Relaxed structures from a DFT study of the reaction Ni(CH2CHCH2)2* → Ni(CH2CHCH2)(CH2CHCH)* + H* on Al/Ni-terminated NiAl(110) precovered with 5.3 C2H5 per nm²

They can include metastable forms and reference structures, such as a clean host or a free molecule. Learned potentials proposed many of the starting structures, and made any amorphous part.

A slab (Al32C10H25Ni32), relaxed in rev-vdW-DF2 with the first 32 atoms held:
99
Lattice="9.9787 0 0 -3.3262 9.408 0 0 0 25" pbc="T T F"
Ni 0 0 6
Al 2.495 0 6
Ni 4.989 0 6
Al 7.484 0 6
Al -0.832 2.352 6
Ni 1.663 2.352 6
Al 4.158 2.352 6
Ni 6.652 2.352 6
Ni -1.663 4.704 6
Al 0.832 4.704 6
Ni 3.326 4.704 6
Al 5.821 4.704 6
Al -2.495 7.056 6
Ni 0 7.056 6
Al 2.495 7.056 6
Ni 4.989 7.056 6
Al 0.832 1.176 8.037
Ni 3.326 1.176 8.037
Al 5.821 1.176 8.037
Ni 8.316 1.176 8.037
Ni 0 3.528 8.037
Al 2.495 3.528 8.037
Ni 4.989 3.528 8.037
Al 7.484 3.528 8.037
Al -0.832 5.88 8.037
Ni 1.663 5.88 8.037
Al 4.158 5.88 8.037
Ni 6.653 5.88 8.037
Ni -1.663 8.232 8.037
Al 0.832 8.232 8.037
Ni 3.326 8.232 8.037
Al 5.821 8.232 8.037
Ni 0 0 10.03
Ni 1.673 2.325 9.968
Al 4.173 2.333 10.022
Ni 6.648 2.303 9.986
Al -0.809 2.362 9.985
Al 0.845 4.692 10
Ni -1.625 4.751 10.048
Al -0.81 9.395 9.988
Al 4.188 9.372 10.012
Ni 3.383 4.695 10.145
Al 5.83 4.684 10.099
Al -2.473 7.049 10.062
Ni 1.681 9.341 10.147
Al 2.545 7.045 10.171
Ni 5.024 7.014 10.214
Ni 0.035 7.07 10.151
Ni 3.296 1.107 11.888
Ni 8.365 1.252 11.87
Ni 0.002 3.506 11.923
Al 7.515 3.489 11.949
Ni 1.543 5.744 11.932
Ni -1.577 8.311 11.907
Al 2.443 3.448 12.045
Ni 6.708 5.875 12.019
Ni 3.466 8.402 12.042
Al 0.859 1.197 12.121
Al 5.829 1.21 12.096
Ni 4.956 3.373 12.056
Al 5.943 8.27 12.168
Al 4.163 5.798 12.347
Al -0.853 5.856 12.341
Al 0.934 8.213 12.501
H 6.682 5.555 13.793
C 5.346 2.505 13.938
H 3.733 8.491 13.921
C 4.857 8.581 13.912
C 7.798 5.704 14.007
H 6.072 1.674 14.141
H 5.927 3.364 14.316
H 2.82 4.799 14.278
C 3.517 5.656 14.307
H 8.083 4.712 14.404
H 2.845 6.517 14.422
H 5.167 7.626 14.365
H 3.579 1.342 14.51
H 8.261 1.308 14.47
C 0.846 8.067 14.563
H 0.667 6.991 14.738
H -2.252 7.771 14.743
H -0.126 8.56 14.727
C 4.126 2.242 14.83
H 3.412 3.072 14.801
C 8.569 0.322 14.854
H 9.662 0.374 14.984
C -2.135 6.748 15.132
H 5.56 0.17 15.391
H 5.234 4.832 15.44
C 4.391 5.528 15.561
C 1.843 8.575 15.608
H -1.179 6.707 15.667
H 2.712 7.912 15.718
H 8.118 0.186 15.853
H 4.427 2.103 15.884
H 4.814 6.496 15.865
H 7.046 6.572 15.871
H 3.797 5.164 16.417
H 1.366 8.631 16.603
